Ni_3 adsorbed on O-for-N substituted TiN(111) (the next N layer fully replaced by O), unreacted on the surface by RPBE (remark: the same calculation in r2SCAN+rVV10 missed its lab check; an idealized termination) → energy of the heaped or upright form less the flat-lying form 0.22 eV